Within ωB97M-V//ωB97X-D3(BJ), the gas-phase ion-pair formation e⁻ + RhCp(CO) → Rh(CO)⁺ + Cp⁻ + e⁻ (remark: not checked against measurements; unsure, as CCSD(T) disagrees; a ground state's spin is unsure) is found to have a thermochemical threshold energy at 0 K of 8.74 eV.

Within LAK on r2SCAN geometries, an O atom (bonded to 1 Ga and 2 Zn; to 1 In, 1 Ga and 2 Zn without the defect; 2.83 Å from the defect) at an O vacancy holding one H (charge -1; as H on metal; the missing O was bonded to 1 In and 2 Zn; nearest metals Zn at 1.9 Å, Zn at 1.9 Å, In at 2.5 Å, Zn at 3.0 Å and Ga at 3.1 Å) in non-crystalline In–Ga–Zn oxide with [In]:[Ga]:[Zn] = 1:1:4 (remark: such values missed their lab check; a learned potential made the glass; metals trap two of the electrons, and in HSE06 such forms are almost never as stable as charge +1; includes a lasting rearrangement of the glass) is found to have a quadrupole coupling C_Q of ¹⁷O of 3.67 MHz.